We ran PET-MAD-S 1.6 (machine-learned potential) on NaAgCl2 [P-3m1] (-2.25% biaxial strain in the (0001) plane) and found that its average volume per atom is 21 Å^3/atom. When monoclinic Cd4S2SeTe [Cm] is calculated with Stillinger-Weber (force field), the min. optical phonon freq. at Γ (imag. as negative) is 69.99 cm⁻¹. We ran PBEsol on orthorhombic VWTiN3 [Imm2] and found that its average volume per atom is 9 Å^3/atom. We ran r2SCAN+rVV10 on orthorhombic HfTa2Si6 [C222] and found that its DOS within ~0.2 eV of EF is 0.198 states/eV per atom. We ran PET-OMat-S (machine-learned potential) on TiSiC2 [R3m] and found that its min. optical phonon freq. at Γ (imag. as negative) is 152.7 cm⁻¹. When orthorhombic ordered Sc0.8In0.2N [Immm] (uniaxial [001] strain of +1.2%) is calculated with PBEsol, the hole effective mass mh* harmonically averaged over directions is 0.462 mₑ, the strain energy Es is 1.680 meV atom⁻¹ and the σ_uniaxial (tensile > 0) is 4.062 GPa. We ran r2SCAN on tetragonal VTiBa2O6 [P4/mmm] and found that its a is 3.960 Å, its cell parameter along the c axis is 7.969 Å, its density is 6.239 g/cm^3, its average nearest-neighbour interatomic distance is 2.141 Å, its min. V–1NN distance is 1.970 Å and its longest V bond length in the first coordination shell is 1.980 Å. We ran PBE on trigonal V3Nb2ZrN6 [P3m1] (uniaxial ε_[0001] = +2%, ε⊥ = 0) and found that its average nearest-neighbour interatomic distance is 2.151 Å, its min. N–1NN distance is 2.086 Å and its longest N bond length in the first coordination shell is 2.536 Å. We ran SevenNet-0 (machine-learned potential) on rhombohedral Al3In2Sc2N7 [R3m] (+1.5% isotropic strain within the (0001) plane) and found that its average volume per atom is 11 Å^3/atom. We ran HSE06@PBE on rhombohedral SnGeSTe [R3m] and found that its computed VBM–CBM gap is 0.7 eV. We ran PBE on trigonal MgBa2F6 [P-3m1] and found that its formation energy from the elements is -3.6 eV atom⁻¹. When monoclinic Cu7AgO4 [P2/m] (-0.75% isotropic strain within the (010) plane) is calculated with PBE, the computed VBM–CBM gap is 0.5 eV. We ran PBEsol on monoclinic NiHf3Si4 [Pm] and found that its min. Hf–1NN distance is 2.598 Å and its longest Hf bond length in the first coordination shell is 2.928 Å. We ran HSE06 on rhombohedral NbCuO3 [R-3c] ((0001) in-plane biaxial strain of +2%, no out-of-plane cell relaxation) and found that its computed VBM–CBM gap is 1.3 eV. When unstrained NbCuO3 (phase not stated) is measured, the band gap is 2.0 eV (approximate). When triclinic CuH4CoO4 [P-1] (uniaxial [100] strain of +1.6%) is calculated with HSE06, the maximum local spin moment is 2.631 Bohr magnetons. We ran PBE on AgAuSe [Cmme] and found that its average volume per atom is 30 Å^3/atom.